We ran transition-state theory on rev-vdW-DF2//r²SCAN+rVV10 (no better than guessing on published processes) on the initial uptake of tricarbonyl(trimethylenemethane)ruthenium after the inhibitor benzaldehyde (100 Pa; a full layer wherever it stays) on Ru(0001) (bare) versus SiOCH, represented by methylated amorphous SiO₂ with 2.8 Si–CH₃ and 1.4 OH per nm² (under 10 Pa of precursor) (remark: this method missed its lab check on sticking probabilities; first steps on ideal surfaces, not a film's selectivity; one patch of a glass that a learned potential made; the limits are for a further step that takes 1 s or no time; the slab may have a lower form; this approach missed its lab check on selectivity; uptake on Ru(0001) may be too high; uptake on SiOCH is rough) and found that its lower limit of log10 of the uptake-rate ratio Ru(0001)/SiOCH at 250 °C is -6.6, its lower limit of log10 of the uptake-rate ratio Ru(0001)/SiOCH at 350 °C is -5.7, its log10(uptake rate on Ru(0001) / uptake rate on SiOCH) at 250 °C, upper limit is -4.3 and its log10(uptake rate on Ru(0001) / uptake rate on SiOCH) at 350 °C, upper limit is -1.5.